HSE06 predicts that Cd substituting for Ag (site 1 of 4) in Ag5Al7 in Pm (1 in 10) has a density of states N(E) averaged over approximately EF ± 0.4 eV of 0.258 states/eV per atom. r2SCAN+SOC gives a neutral tin-site vacancy in tungsten titanium tin sulfide WTiSn2S8 in C2/m (24-atom cell) a density of states N(E) averaged over approximately EF ± 0.4 eV of 0.359 states/eV per atom. HSE06 predicts that neutral tantalum on the iridium site in tantalum iridium carbide Ta4IrC2 in Cmcm (42-atom cell) has a density of states N(E) averaged over approximately EF ± 0.4 eV of 0.367 states/eV per atom. LDA predicts that a phosphorus dopant on a tellurium site in Hf3S3Se2Te in P3m1 (1 in 4) has a density of states N(E) averaged over approximately EF ± 0.4 eV of 0.164 states/eV per atom.